Simulation summary

| Formula | Case | Functional | Remark | Binding energy (positive if bound) relative to interstitial H 3.2 Å into the amorphous SiO2 (Fermi level at the VBM of monoclinic HfO2) [eV] | Binding energy (positive if bound) relative to interstitial H 3.2 Å into the amorphous SiO2 (Fermi level at mid-gap of monoclinic HfO2) [eV] |
|---|---|---|---|---|---|
| O vacancy with added H near the interface of monoclinic HfO2(001) on amorphous SiO2 | 0.2 Å from interface 1, on the monoclinic HfO2 side | hybrid DFT (HSE06) | one site in one model; the defect moves or rebonds away from this site; the passivant doesn't stay bonded at the defect; includes a wider rearrangement of the stack; its depth differs with its charge; not checked against measurements | -0.89 | -0.89 |